Q: What does SCAN give for K3B6O10Br (#160)?
A: The theoretical band gap is 5.90 eV.

Q: What does HISS give for hexagonal La2O2S (#164) (using the r²SCAN-relaxed structure)?
A: The theoretical band gap is 4.54 eV.